First-principles data

GGA-PBEsol predicts that Ta2AuAl (I4/mmm) has a lowest Γ-point phonon frequency excluding acoustic modes (imaginary reported as negative) of 99.14 cm^-1.